First-principles data

Q: What does r2SCAN+rVV10 give for Si/Sn co-doped tetragonal ZrO2 (P42/nmc) with 3.12% Si and 3.12% Sn on the cation sites (0 GPa, Zr30SiSnO64 quasirandom supercell, single configuration)?
A: The Bader charge of Si (average) is 3.30 e, the Bader charge of Zr (average) is 2.70 e, the Bader charge of Sn (average) is 2.59 e and the Bader charge of O (average) is -1.36 e.